Computed values

- ordered Hf2.5Zr0.5Se4 in P1: PBEsol formation energy per atom -1.27 eV per atom